| formula | system | method | remark | result |
|---|---|---|---|---|
| bare Pnma-NiSi(010) (shortest cell edge along b) | surface Si atom (bonded to 4 Ni and Si, and to O of the adsorbate; level with the adsorbate-free surface's top heavy atom) beside intact adsorbed EtCOOH, adsorbed at a surface density of 0.89 × 10¹⁴ per cm² | r2SCAN ΔSCF on r2SCAN+rVV10 geometries | its lab check passed, but had no case like this; the thin slab distorts; the surface is metastable, as it has a lower form; at best metastable, as a reacted form is lower; a bond of the surface opens | Si 2p3/2 BE (vs. E_F, one-point calibration to experiment) 99.71 eV; silicon 2p3/2 core-electron binding energy shift (ΔCEBE) from the same level in the substrate 0.15 eV; initial-state Si 2p3/2 chemical shift referenced to the substrate signal 0.01 eV; Si 2p3/2 core-level shift from the substrate line (final-state part only) 0.14 eV |
| α-cristobalite SiO2(101) with 4.9 single silanols per nm² | Si atom (in C4H12NOSi; bonded to H, O and N, and to O of the surface) of the adsorbed product of the step O-SiH2(NEt2)* + N2O → O-SiH(NEt2)(OH)* + N2 (earlier: SiH2(NEt2)2 binds at O-H and loses NEt2 as HNEt2), coverage 0.61 per nm² | r2SCAN ΔSCF on r2SCAN+rVV10 geometries | its lab check passed, but had no case like this; the product may have lower forms | silicon 2p3/2 ionisation energy referred to the adsorbate-free surface's vacuum level after calibration against a single measured line 107.56 eV; silicon 2p3/2 core-electron binding energy shift (ΔCEBE) from the same level in the substrate -1.08 eV; initial-state Si 2p3/2 chemical shift referenced to the substrate signal -0.99 eV; Si 2p3/2 core-level shift from the substrate line (final-state part only) -0.09 eV |
| adsorbate-free Si(100) with buckled Si-Si dimers in a p(2×2) arrangement | surface Si atom (bonded to 3 Si, and to N of the adsorbate; 0.2 Å below the adsorbate-free surface's top heavy atom) beside the adsorbed product of the step HfCp(NMe2)3 → Hf(C5H5)(NMe2)2* + NMe2*, adsorbed at a surface density of 0.85 × 10¹⁴ per cm² | r2SCAN ΔSCF on r2SCAN+rVV10 geometries | its lab check passed, but had no case like this; the product may have lower forms | silicon 2p3/2 ionisation energy referred to the adsorbate-free surface's vacuum level after calibration against a single measured line 104.51 eV; silicon 2p3/2 core-electron binding energy shift (ΔCEBE) from the same level in the substrate 0.26 eV; initial-state Si 2p3/2 chemical shift referenced to the substrate signal 0.07 eV; Si 2p3/2 core-level shift from the substrate line (final-state part only) 0.19 eV |
| pristine CoSi2(111) terminated by a complete Si–Co–Si triple layer | surface Si atom (bonded to 3 Co and 2 Si, and to C and W of the adsorbate; 0.1 Å below the adsorbate-free surface's top heavy atom) beside intact adsorbed W(CO)6, adsorbed at a surface density of 0.91 × 10¹⁴ per cm² | r2SCAN ΔSCF on r2SCAN+rVV10 geometries | its lab check passed, but had no case like this; partly dissociated, with a bond stretched by over 18%; at best metastable, as a reacted form is lower | Si 2p3/2 BE (vs. E_F, one-point calibration to experiment) 99.33 eV; silicon 2p3/2 core-electron binding energy shift (ΔCEBE) from the same level in the substrate -0.06 eV; initial-state Si 2p3/2 chemical shift referenced to the substrate signal -0.01 eV; Si 2p3/2 core-level shift from the substrate line (final-state part only) -0.05 eV |
| pristine RuAl(110) | Si atom (in BrSi; bonded to Br, and to 2 Ru of the surface) of reacted SiBr4 (split into BrSi (on Ru), 2 × Br (on Al and Ru) and Br (on Ru)), adsorbed at a surface density of 1.00 × 10¹⁴ per cm² | PBEsol ΔSCF on r2SCAN+rVV10 geometries | its lab check passed, but had no case like this; other products may be lower | Si 2p3/2 BE (vs. E_F, one-point calibration to experiment) 99.82 eV |
| bare C54-TiSi2(001) | surface Si atom (bonded to 2 Si and 3 Ti, and to N of the adsorbate; level with the adsorbate-free surface's top heavy atom; one of 2 alike) beside intact adsorbed N2O, coverage 0.64 per nm² | r2SCAN ΔSCF on r2SCAN+rVV10 geometries | its lab check passed, but had no case like this; the thin slab distorts; the surface is metastable, as it has a lower form; at best metastable, as a reacted form is lower | Si 2p3/2 BE (vs. E_F, one-point calibration to experiment) 99.50 eV; silicon 2p3/2 core-electron binding energy shift (ΔCEBE) from the same level in the substrate 0.52 eV; initial-state Si 2p3/2 chemical shift referenced to the substrate signal 0.47 eV; Si 2p3/2 core-level shift from the substrate line (final-state part only) 0.05 eV |
| clean Si0.5Ge0.5(100)-p(2×2) with buckled dimers | surface Si atom (bonded to 3 Ge, and to Cl of the adsorbate; 0.5 Å below the adsorbate-free surface's top heavy atom) beside reacted SiHCl3 (split into Cl2HSi (on Ge) and Cl (on Si)), adsorbed at a surface density of 0.82 × 10¹⁴ per cm² | PBEsol ΔSCF on r2SCAN+rVV10 geometries | its lab check passed, but had no case like this; one random arrangement of the alloy; other products may be lower | silicon 2p3/2 ionisation energy referred to the adsorbate-free surface's vacuum level after calibration against a single measured line 105.05 eV; silicon 2p3/2 core-electron binding energy shift (ΔCEBE) from the same level in the substrate 0.76 eV |
| amorphous Al2O3 with 7.2 OH per nm² | Si atom (in I3Si; bonded to 3 I, and to O of the surface) of reacted SiI4 (split into I3Si (on O) and I (with no bond to the surface)), coverage 0.90 per nm² | r2SCAN ΔSCF on r2SCAN+rVV10 geometries | its lab check passed, but had no case like this; one small patch, and a learned potential made the glass; the surface is metastable, as it has a lower form; other products may be lower | silicon 2p3/2 ionisation energy referred to the adsorbate-free surface's vacuum level after calibration against a single measured line 107.83 eV |
| gaseous silicon difluoride (SiF2) | Si atom (bonded to 2 F), isolated molecule | RPBE ΔSCF on r2SCAN+rVV10 geometries | - | Si 2p3/2 core ionization energy (vacuum-level reference, calibrated using one measured peak) 110.04 eV; E_B(Si 2p3/2) − E_B(Si 2p3/2 of Si bonded to 4 H in gas-phase SiH4) 2.94 eV |
| amorphous HfO2 with 6.7 OH per nm² | Si atom (bonded to 4 O, and to O of the surface) of intact adsorbed Si(OEt)4, coverage 0.84 per nm² | HSE06 ΔSCF on r2SCAN+rVV10 geometries | its lab check passed, but had no case like this; one small patch, and a learned potential made the glass; a bond of the surface opens | silicon 2p3/2 ionisation energy referred to the adsorbate-free surface's vacuum level after calibration against a single measured line 107.68 eV |
| clean (0001) surface of β-Si3N4 | Si atom (in Cl3Si; bonded to 3 Cl, and to N of the surface) of reacted SiCl4 (split into Cl3Si (on N and Si) and Cl (on Si)), adsorbed at a surface density of 0.67 × 10¹⁴ per cm² | PBEsol ΔSCF on r2SCAN+rVV10 geometries | its lab check passed, but had no case like this; the surface is metastable, as it has a lower form; other products may be lower | silicon 2p3/2 ionisation energy referred to the adsorbate-free surface's vacuum level after calibration against a single measured line 109.04 eV; silicon 2p3/2 core-electron binding energy shift (ΔCEBE) from the same level in the substrate 2.31 eV |
| clean Ru(0001) surface | Si atom (bonded to 2 N and 2 C) of intact adsorbed SiMe2(NMe2)2, adsorbed at a surface density of 0.99 × 10¹⁴ per cm² | r2SCAN ΔSCF on r2SCAN+rVV10 geometries | its lab check passed, but had no case like this; the hole is probably overscreened in this small cell | Si 2p3/2 BE (vs. E_F, one-point calibration to experiment) 101.96 eV |
| Ir(111)-(2×2) with 0.25 ML of O in fcc sites | Si atom (in ClSi; bonded to Cl, and to O and 2 Ir of the surface) of reacted SiH3Cl (split into ClSi (on Ir and O), 2 × H (on Ir) and OH (with O from the slab, with no bond to the surface)), adsorbed at a surface density of 0.98 × 10¹⁴ per cm² | PBEsol ΔSCF on r2SCAN+rVV10 geometries | its lab check passed, but had no case like this; other products may be lower | Si 2p3/2 BE (vs. E_F, one-point calibration to experiment) 100.93 eV |
| bare Mo(110) | Si atom (bonded to 2 H and N, and to 2 Mo of the surface; one of 2 alike) of intact adsorbed trisilylamine, coverage 0.89 per nm² | PBEsol ΔSCF on r2SCAN+rVV10 geometries | its lab check passed, but had no case like this; partly dissociated, with a bond stretched by over 18%; at best metastable, as a reacted form is lower | Si 2p3/2 BE (vs. E_F, one-point calibration to experiment) 100.53 eV |
| clean W(110) surface | Si atom (bonded to N and 3 C) of intact adsorbed SiMe3(NMe2), adsorbed at a surface density of 0.88 × 10¹⁴ per cm² | RPBE ΔSCF on r2SCAN+rVV10 geometries | its lab check passed, but had no case like this | Si 2p3/2 BE (vs. E_F, one-point calibration to experiment) 101.28 eV |
| clean Co(0001) surface | Si atom (in C2H6Si; bonded to 2 C, and to 2 Co of the surface) of the adsorbed product of the step SiMe3* → SiMe2* + Me* (earlier: SiMe3(NMe2) dissociates at its bond to NMe2), adsorbed at a surface density of 1.19 × 10¹⁴ per cm² | RPBE ΔSCF on r2SCAN+rVV10 geometries | its lab check passed, but had no case like this; the product may have lower forms | Si 2p3/2 BE (vs. E_F, one-point calibration to experiment) 99.18 eV |